Calculated properties

O2 Te1 (Fdd2, no. 43), (0 1 0) facet, 10.6 Å film; TM (remark: doubtful: it includes the strain energy of another functional's geometry); surface energy σ 0.5 J/m2
Al1 Pd1 Pt2 Ti3 Zn2 (Amm2, no. 38), (0 1 0) facet, 12.8 Å film; HISS (remark: doubtful: it includes the strain energy of another functional's geometry); surface energy σ 2.3 J/m2